Calculated properties

When the gas-phase protolysis CoCp2 + HI → CoCpI + CpH is calculated with ωB97X-D3(BJ), the reaction entropy at 298 K and 1 bar is 52.5 J/(mol K) and the zero-point contribution to the reaction enthalpy is 11.3 kJ/mol.
When a two-atom system of uncharged Nb and Pt in free space (lowest electronic state found, relative to the separate atoms) is calculated with scalar-relativistic Hartree-Fock (remark: not checked against measurements), the interaction energy (0.35 Å apart) is 10726.7 eV, the interaction energy (0.4 Å apart) is 7372.2 eV, the interaction energy (0.45 Å apart) is 5145.7 eV, the interaction energy (0.5 Å apart) is 3643.6 eV, the interaction energy (0.6 Å apart) is 1969.2 eV and the interaction energy (0.7 Å apart) is 1141.1 eV.
We ran RPBE on nickel at the coincidence-lattice interface of copper (111) with the tantalum-terminated (0001) face of WC-type TaN (one solute atom per 0.66 nm², matched at 4:3 surface cells, rotated by 30°, TaN strained by -0.6% and -0.6%) (remark: the same calculation in r2SCAN missed its lab check; an idealized interface, with no sites tried inside the TaN; the conductor would break within itself first) and found that its Rice-Wang change in the work of separation per solute atom (negative if embrittling) (solute on the Cu fracture surface) is 0.30 eV.
When an O vacancy holding one H (charge 0; as H on metal; the missing O was bonded to 2 In and 1 Zn; nearest metals In at 2.3 Å, Zn at 2.5 Å, Zn at 2.6 Å, In at 2.7 Å and In at 2.8 Å) in amorphous indium zinc oxide with an atomic In:Zn ratio of 1:5 is calculated with LAK on r²SCAN geometries (remark: not checked against measurements; a learned potential made the glass; the structure isn't a minimum in HSE06; this form is never the stable one in HSE06), the standard deviation of the whole ESR pattern from In, Ga and H hyperfine splittings is 248.9 mT, the standard deviation of the whole ESR pattern from In, Ga and H hyperfine splittings (without the nucleus that adds most) is 9.5 mT and the participation ratio of the spin (as a share of a cell of about 150 atoms) is 0.054.
When Ru vacancy in Ru2Si (space group Pnma) (the 4c Ru site whose nearest neighbor is Si at 2.44 Å) is calculated with r²SCAN + defect scattering theory (remark: not checked against measurements), the residual resistivity in the dilute limit (averaged over directions) is 47.3 μΩ cm per at.%, the residual resistivity in the dilute limit (along a) is 65.0 μΩ cm per at.%, the residual resistivity in the dilute limit (along b) is 27.5 μΩ cm per at.% and the residual resistivity in the dilute limit (along c) is 49.3 μΩ cm per at.%.
We ran r²SCAN+rVV10//rev-vdW-DF2 on CH3CH2CH2CH3(a) → CH3CH2CH2CH2(a) + H(a) on NiAl(110)-Al/Ni (remark: not checked against measurements) and found that its reaction energy (each species adsorbed separately) is 0.57 eV.
We ran PBE0-D3(BJ)/SMD//B3LYP-D4 on aqueous-phase Si–H scission by OH⁻ in the SiH(SiH3)2-H cluster model of Si (3 further explicit waters, etchant at 1 mol/L, associative path) (remark: this method missed its lab check; the change with temperature is unreliable) and found that its log10 of the Eyring rate per bond in s⁻¹ (80 °C, 1 mol/L of etchant) is 1.6.
We ran rev-vdW-DF2 on H adatom on Ru(0001) precovered with 5.9 Cl atoms per nm² (1.02 nm² cell) and found that its net Bader charge on the adsorbate is -0.22 e, its work function change on adsorption is -0.01 eV and its highest harmonic wavenumber of the adsorbate is 1147 cm-1.
We ran ωB97M-V/C-PCM//B3LYP-D4 on the aqueous Si–Ge oxidation reaction between H2O2 and the SiH3–GeH3 molecular cluster model of SiGe (3 further explicit waters, etchant at 1 mol/L, multistep oxidation) (remark: this method missed its lab check; in ωB97M-V/SMD it lies below a neighboring minimum, so is no barrier from that side) and found that its Gibbs energy of the first transition state relative to the separated reactants (Si-O forms and 2 H transfers, 25 °C) is 108.9 kJ/mol.
We ran HSE on O_Bi point defect in suspended monolayer BiOCl (remark: the defect holds the carrier little better than the perfect sheet does; one charge is never the lowest in HSE06 (negative U); such values missed their lab check) and found that its transition level above valence band (+1/0) is 0.12 eV, its transition level below conduction band (+1/0) is 3.65 eV and its transition level relative to the vacuum level (+1/0) is -8.06 eV.
When Ir(CO)(ads) on Ir(111) is calculated with rev-vdW-DF2, the net Bader charge on the adsorbate is 0.00 e, the work function change on adsorption (one adsorbate per 1.03 nm²) is -0.03 eV and the highest harmonic wavenumber of the adsorbate is 1971 cm-1.
We ran PBEsol ΔSCF on r²SCAN+rVV10 geometries on an O atom (bonded to C; accepting an H bond from O; one of 2 alike) of intact adsorbed W(CO)6 on hydroxylated monoclinic HfO2 (-111) facet with 2.3 terminal OH and 2.3 μ-OH groups per nm² (coverage 0.76 per nm²) (remark: its lab check passed, but had no case like this; a bond of the surface opens) and found that its core-level O 1s binding energy (from the vacuum level of the adsorbate-free surface, calibrated to one measured line) is 538.27 eV and its core-level O 1s binding-energy shift (relative to the substrate's own line) is 2.93 eV.
When F on S's site next to interstitial H in 2H-MoS2 (space group P63/mmc) (2H polytype, at the measured lattice, charge 0, Cs symmetry, local vibrational mode: the highest of 3, mainly a stretch of Mo-H) is calculated with r²SCAN, the anharmonic fundamental wavenumber (along this mode alone) is 2027 cm-1, the anharmonic first-overtone wavenumber is 3971 cm-1, the anharmonic fundamental wavenumber (with D in place of H) is 1457 cm-1, the anharmonic H/D wavenumber ratio is 1.391 and the anharmonic change of the wavenumber (from the harmonic one) is -3.6 %.
When an O atom (bonded to 3 Ga; 2.31 Å from the defect) at an O vacancy (charge +2; the missing O was bonded to 4 Ga; nearest metals Ga at 1.9 Å, Ga at 2.1 Å, Ga at 2.2 Å, Ga at 2.4 Å and Ga at 3.6 Å) in amorphous gallium zinc oxide with an atomic Ga:Zn ratio of 5:1 is calculated with r²SCAN (remark: such values missed their lab check; a learned potential made the glass), the quadrupole coupling C_Q of ¹⁷O is 6.40 MHz and the field-gradient asymmetry η is 0.32.
When an O atom (bonded to 1 In and 3 Zn; 3.74 Å from the defect) at an O vacancy holding two H (charge +2; as one H on metal and a hydroxyl; the missing O was bonded to 2 In and 1 Ga; nearest metals In at 2.1 Å, In at 2.4 Å, Ga at 2.4 Å, Ga at 3.2 Å and Zn at 3.5 Å) in amorphous In-Ga-Zn oxide (In:Ga:Zn = 3:1:2) is calculated with r²SCAN (remark: such values missed their lab check; a learned potential made the glass), the quadrupole coupling C_Q of ¹⁷O is 2.93 MHz and the field-gradient asymmetry η is 0.36.
When the gas-phase dissociative ionization e⁻ + AlMe(OSiH3) → Al(OSiH3) + CH3⁺ + 2 e⁻ is calculated with ωB97M-V//ωB97X-D3(BJ) (remark: not checked against measurements), the thermochemical threshold energy at 0 K is 10.98 eV.
When the GeI⁺ + O dissociation channel of the isolated, rearranged GeOI⁺ ion is calculated with ωB97M-V//ωB97X-D3(BJ) (remark: not checked against measurements), the dissociation energy at 0 K is 3.24 eV.
When the gas-phase proton-transfer reaction TaF5 + CH3OH → Ta(CH3O)F4 + HF is calculated with ωB97M-V//ωB97X-D3(BJ) (remark: this method missed its lab check on transition metals' reaction enthalpies), the reaction enthalpy at 298 K is 7.7 kJ/mol, the Gibbs energy of reaction at 100 °C and 1 bar is 9.7 kJ/mol, the Gibbs energy of reaction at 200 °C and 1 bar is 10.7 kJ/mol, the Gibbs energy of reaction at 300 °C and 1 bar is 11.5 kJ/mol and the Gibbs energy of reaction at 400 °C and 1 bar is 12.3 kJ/mol.
We ran scalar-relativistic r²SCAN on a two-atom system of uncharged Nb and Ir in free space (lowest electronic state found, relative to the separate atoms) (remark: not checked against measurements; lacks spin-orbit coupling, which matters here) and found that its interaction energy (1.1 Å apart) is 137.9 eV, its interaction energy (1.2 Å apart) is 82.39 eV, its interaction energy (1.3 Å apart) is 47.84 eV, its interaction energy (1.4 Å apart) is 26.21 eV, its interaction energy (1.5 Å apart) is 12.85 eV and its interaction energy (1.6 Å apart) is 4.690 eV.
When Ir interstitial in a-HfO2 (charge +3, Fermi level at mid-gap, mean over cells' lowest sites) is calculated with DD-PBE0 on r²SCAN geometries (remark: not checked against measurements; a learned potential made the glass; the glass settled further in some cells), the solution energy (against a free Ir atom) is -3.29 eV.
We ran rev-vdW-DF2//r²SCAN+rVV10 on the reaction Mo(PhEt)2 → Mo(PhEt)* + PhEt* (Mo(PhEt)2 = bis(ethylbenzene)molybdenum) at a full inhibitor layer of butylphosphonic acid (bound by BuPO3H2 → PC4H10O3* + ½ H2; 5.6 per nm²) on pristine (100) surface of TiN (1.78 nm² cell) (remark: not checked against measurements; a surface atom is drawn up, over an unknown barrier; from a constrained structure, not a true saddle; its electronic state is in doubt; the inhibitors move aside, over an unknown barrier) and found that its transition-state energy (relative to the separated reactants) is 10.89 eV, its activation barrier (from the adsorbed state) is 11.36 eV and its shift of the transition-state energy by the inhibitor (inhibited less uninhibited surface, each at its best site) is 10.68 eV.
We ran r²SCAN on an O atom (bonded to 2 In, 1 Ga and 1 Zn; 2.76 Å from the defect) at interstitial H (charge +1; as a hydroxyl; nearest metals In at 2.4 Å, In at 2.6 Å, Ga at 2.9 Å, Ga at 3.0 Å and Zn at 3.2 Å) in amorphous InGaZnO4 of low density (5.24 g/cm³) (remark: such values missed their lab check; a learned potential made the glass) and found that its quadrupole coupling C_Q of ¹⁷O is -3.94 MHz and its field-gradient asymmetry η is 0.64.
We ran PBE0-D3(BJ)//ωB97X-D3(BJ) on the gas-phase addition MoO2(acac)2 + SiH4 → MoH(O)(SiH3O)(acac)2 (acac: acetylacetonate) (remark: not checked against measurements) and found that its reaction enthalpy at 298 K is -12.3 kJ/mol.
When a rutile TiO2/HfO2 (110) superlattice (2 and 2 cation planes in turn, stress-free, space group P-1) is calculated with GGA-PBEsol (remark: not checked against measurements), the calculated band gap is 2.35 eV.